Computed values

## Cl1 K1 N2 Na1 (space group #12)
vdW-DF3-opt2 results
mean atomic volume: 20 Å³/atom

## Al2 Ba1 Ir1 Rh1 (space group #119), fixed BaRhIrSn2 cell
GGA-PBEsol results
remark: doubtful
free-carrier plasma energy in the c direction: 2.282 eV
(ρλ)_c: 34.12 10⁻¹⁶ Ω m²

## Al1 In1 Li2 S2 Se2 (space group #5)
r2SCAN+D3(BJ) results
low-frequency dielectric constant: 7

## Mo1 Ni1 Ti2 (space group #123)
rev-vdW-DF2 results
remark: without LO-TO splitting
maximum zone-center phonon frequency (no LO-TO splitting): 307 1/cm

## As1 B2 N1 (space group #115), under uniaxial strain of +1.6% in the [001] direction, other dimensions fixed
HSE results
calculated minimum direct band gap: 0.714 eV
energy relative to the unstrained structure: 3.397 meV atom⁻¹
stress along the uniaxial loading direction (positive for tension): 7.436 GPa

## ordered Sn0.4Si0.2Ge0.4 (space group #44)
optB88-vdW results
mean atomic volume: 28 Å³/atom

## Ca1 S1 Se3 Zn3 (space group #156)
optB88-vdW results
hole effective mass (harmonic mean over directions): 0.569 m₀

## Ba1 Bi1 Br1 Sr1 (space group #166)
rev-vdW-DF2 results
mean atomic volume: 43 Å³/atom

## C1 N2 Nb6 (space group #162)
r²SCAN results
enthalpy of formation: -0.9 eV per atom

## HfNi2P2 (space group P-3m1)
HSE results
calculated VBM–CBM gap: 0.0 eV

## Mg2HfO4 (space group Fd-3m), at 8 GPa
r²SCAN results
mean atomic volume: 11 Å³/atom

## Hg5 S7 Zn2 (space group #119)
PET-OMat-S (machine-learned potential) results
c44: 28.81 GPa
polycrystalline Poisson's ratio ν (Hill average): 0.337
polycrystalline longitudinal elastic wave velocity v_l: 3.520 km/s
transverse sound velocity v_t of the polycrystalline aggregate: 1.744 km/s
Debye temperature from elastic wave velocities: 199.7 K

## chalcopyrite CdSnAs2 (space group #122), +3% axial strain in the [110] direction
PET-OMAD-S+D3(BJ) (machine-learned potential) results
lowest zone-centre optic mode frequency (negative when imaginary): 38.66 1/cm

## Al1 Li1 Se4 Zn2 (space group #82)
PET-MAD-S 1.6 (machine-learned potential) results
remark: without LO-TO splitting
maximum zone-center phonon frequency (no LO-TO splitting): 385 1/cm

## Mn1 O1 Zr3 (space group #221), -3% axial strain in the [110] direction
HSE results
calculated VBM–CBM gap: 0.0 eV

## Hf3 S2 Se2 Te2 (space group #156), (0001) in-plane biaxial strain of -2.25%
r2SCAN+D3(BJ) results
lattice parameter a: 3.690 Å
lattice constant c: 19.19 Å
crystallographic density D_x: 7.433 g/cm3
mean nearest-neighbor separation: 2.641 Å
shortest bond length from S to its first coordination sphere: 2.517 Å
maximum first-shell bond length around sulfur: 2.544 Å